[rVV10] NbS4W (P-6m2): bulk modulus = 57 GPa
[optB88-vdW] Al2CuIr (P6_3mc), +2.4% axial strain in the [1-100] direction: volume = 15.2 Å³ per atom